Ca and Ge co-doped wurtzite AlN (12.5% and 12.5% of cation sites, respectively), zero stress, single Al₃₆Ca₆Ge₆N₄₈ SQS, monodomain state; DFT (LDA) (remark: not checked against measurements); elastic constant C11 318 GPa; elastic constant C12 136 GPa; elastic constant C13 110 GPa; elastic constant C33 303 GPa; elastic constant C44 91 GPa
wurtzite ZnO with Na on 4.17% of the cation sites and Ga on 4.17% of the cation sites, stress-free, one quasi-random Zn44Na2Ga2O48 cell, single domain; DFT-PBEsol (remark: not checked against measurements); elastic constant C11 195 GPa; elastic constant C12 118 GPa; elastic constant C13 104 GPa; elastic constant C33 204 GPa; elastic constant C44 36 GPa